DFT results

## Cl-covered Ge(110), reaction SiH4(g) + Cl* → SiH3* + HCl(g) (exchange with a surface group; the two bonds swap partners) at a surface Ge atom, periodic surface cell, 1.36 nm²
r²SCAN+rVV10 results
remark: includes the strain of a crowded layer
difference in zero-point energy between the transition state and the adsorbed state: -0.05 eV
zero-point vibrational energy (ZPVE) correction to the TS energy, relative to the separated reactants: -0.03 eV
zero-point vibrational energy (ZPVE) correction to the adsorption energy of the reactant before it reacts: 0.02 eV
zero-point energy correction to the reaction energy from the separated reactants to the separated products: 0.00 eV

## interstitial O atom in the vicinity of the a-SiO2/a-InGaZnO4 interface, amorphous InGaZnO4 layer, 3.7 Å away from interface 1, bonded to 1 oxygen when the charge is +2, and to 2 gallium and 1 indium when it is -2
DFT-r2SCAN results
remark: one site in one model; shallow levels aren't counted; includes a wider rearrangement of the stack; the defect moves or rebonds away from this site; its depth differs with its charge
lowest-formation-energy charge state with the Fermi level at the valence band edge of amorphous InGaZnO4: 1 e
thermodynamically stable charge state for EF at the a-InGaZnO4 CBM: -2 e

## Si, As substitutional next to a Se substitutional, charge 0, spin 1/2, about C3v symmetry, nucleus: Si with 4 Si at 2.35 to 2.36 Å, 3.86 Å from the atom with the most spin, mean of 3 alike
DD-PBE0 on HSE06 geometries results
remark: probably depends on the cell's size; the isotropic part lacks core polarization
Si-29 contact hyperfine constant: -14.6 MHz
²⁹Si anisotropic hyperfine parameter b (with A∥ = a + 2b): -0.69 MHz

## GaN, Pt at an interstitial site, net charge +4 e
DFT-r2SCAN results
remark: such values missed their lab check, which had only other elements
initial-state ΔEB(Ga 2p) w.r.t. perfect crystal (avg. of 2 atoms at r = 2.4 Å from defect center, lower-valued of 2 site types at this r): 2.45 eV
Ga 2p BE shift vs. defect-free bulk in the initial-state approximation (single atom 2.4 Å from the defect centre, higher-valued of 2 environments at this distance): 2.66 eV
initial-state Ga 2p core-level binding-energy shift relative to the perfect crystal, averaged over 2 atoms 2.8 Å from the defect center: 1.53 eV
initial-state shift in Ga 2p core-electron binding energy (ΔCEBE) from its perfect-crystal value, for a single atom 2.9 Å from the defect center: 1.69 eV
initial-state Ga 2p core-level binding-energy shift relative to the perfect crystal, averaged over 2 atoms 3.7 Å from the defect center: 1.38 eV

## ordered Hf0.5Zr0.5O2 (Pc), Al at the Hf position next to Ti at the Hf position, ordered alloy, ground-state structure in each charge state
DFT-HSE06 results
remark: not checked against measurements
ΔEf (q = -1, EF = E_VBM) at a hydrostatic volume change ΔV/V0 = -1.5%: -115 meV
ΔEf (q = -1, EF = E_VBM) at a hydrostatic volume change ΔV/V0 = +1.5%: 79 meV
ΔE_form (-2% biaxial strain, (001) plane, q = -1, EF at VBM): -260 meV
ΔE_form (+2% biaxial strain, (001) plane, q = -1, EF at VBM): -59 meV
change in defect formation energy at -1% strain under uniaxial stress along [100], charge state -1, Fermi level at the VBM: 18 meV
change in defect formation energy at +1% strain under uniaxial stress along [100], charge state -1, Fermi level at the VBM: -50 meV

## one Si atom on free-standing monolayer 1H-WSe2 with two Se vacancies, one in each face and as close as they can be
HSE06-D3(BJ) on r²SCAN+rVV10 geometries results
remark: barely checked against measurements
BE at the most stable site (vs. gas-phase atom, positive if bound): 4.84 eV
relative stability vs an adatom on the pristine sheet at the deepest site (negative = more stable): -3.46 eV

## product complex of the vapor-phase ligand redistribution Ti(CH3)2I2 + Al(CH3)3 → Ti(CH3)3I + Al(CH3)2I, singlet spin state
PBE0-D3(BJ)//ωB97X-D3(BJ) results
remark: not checked against measurements
ΔH_298 with respect to the isolated reactants: -47.2 kJ/mol

## amorphous In-Ga oxide (In:Ga = 1:1), O atom (bonded to 2 In and 1 Ga at 1.80 to 2.16 Å), defect-free, quenched sample 5
LAK on r²SCAN geometries results
remark: such values missed their lab check; a learned potential made the glass
electric quadrupole coupling constant C_Q of the O-17 nucleus: 4.86 MHz

## cubic W (Im-3m), suspended (110)-oriented film, 4.94 nm in thickness,, 22-layer slab
PBEsol on rescaled r²SCAN geometries results
g(EF), electronic density of states per atom at the Fermi level: 0.504 states/(eV atom)

## parallel MoSi2N4 bilayer sliding from AbBcBbA BcCaCcB to AbBcBbA CaAbAaC stacking, with -4% biaxial strain applied, stacking notation starts at the bottom, capitals mark anions
DFT (LDA) results
remark: not checked against measurements
monolayer C11^2D: 695.7 N/m
monolayer C12^2D: 244.5 N/m

## CH2CH2OH on the hfac-covered Ir(111) surface (1.9 hfac nm⁻²), 1.61 nm² cell, hfac: hexafluoroacetylacetonate
r²SCAN+rVV10//rev-vdW-DF2 results
remark: the same calculation in rev-vdW-DF2 missed its lab check on clean surfaces
formation energy E_f with respect to gaseous CH4, H2O and H2: 0.82 eV

## cubic ordered Ga0.75Al0.25P (P-43m), C at the Ga position, alloy with an ordered atomic arrangement
DFT-HSE06 results
nearest-neighbor C-P distance (charge state +1): 1.97 Å
displacement of C from the lattice site in charge state +1: 0.03 Å
nearest-neighbor C-P distance (charge state -1): 1.82 Å
displacement of C from the lattice site in charge state -1: 0.80 Å